Simulation summary

Q: What does r²SCAN give for Au₅Sn (space group R32) (+3% shear strain between [0001] and [1-100])?
A: The electronic density of states near the Fermi level (within about 0.2 eV) is 0.269 states/eV per atom and the τ_shear is 0.882 GPa.

Task: estimate the GGA-PBEsol result for BaCo₂H₆ (space group P6/mmm).
Answer: electronic density of states near the Fermi level (within about 0.2 eV) 0.318 states/eV per atom, electron spin polarization in an energy window around E_F -53.05 % and max. atomic spin moment m_s 1.099 μB

Q: What does HSE give for Pd₄Ag₃Al (space group I4/mmm)?
A: The electronic density of states near the Fermi level (within about 0.2 eV) is 0.215 states/eV per atom.

Q: What does HSE give for AuAg (space group P21/m)?
A: The electronic density of states near the Fermi level (within about 0.2 eV) is 0.219 states/eV per atom.

Q: What does LDA give for YTi2N3 (space group I4/mmm) (-1% biaxial strain in the (001) plane) (remark: doubtful: the average over energy may be far from the value at the Fermi level itself, and can even change the other way)?
A: The electronic density of states near the Fermi level (within about 0.2 eV) is 0.408 states/eV per atom.

Task: estimate the GGA-PBEsol result for Au₄Cu₃In (space group I4/mmm).
Answer: electronic density of states near the Fermi level (within about 0.2 eV) 0.349 states/eV per atom

Q: What does GGA-PBEsol give for SrCaSnP₂ (space group Cmc2₁) (on the lattice of SrCaZnP2)?
A: The electronic density of states near the Fermi level (within about 0.2 eV) is 0.168 states/eV per atom.

Task: estimate the GGA-PBEsol result for Co4AgNi (space group P-6m2).
Answer: electronic density of states near the Fermi level (within about 0.2 eV) 0.711 states/eV per atom, electron spin polarization in an energy window around E_F -56.20 %, G_Hill 85.19 GPa, VRH-averaged elastic modulus E 223.8 GPa, second-order elastic constant C11 347.1 GPa and second-order elastic constant C12 155.8 GPa